Simulation summary

[HSE06 on r2SCAN geometries] InGaZnO4 with an amorphous structure, O atom (bonded to 3 In and 1 Ga; 3.81 Å from the defect) at interstitial H (charge -1; as H on metal; nearest metals Zn at 1.7 Å, In at 1.9 Å, Zn at 2.4 Å, In at 3.1 Å and Ga at 3.5 Å) (remark: such values missed their lab check; a learned potential made the glass; usually not the lowest form at this charge): electric quadrupole coupling constant C_Q of the O-17 nucleus = 2.34 MHz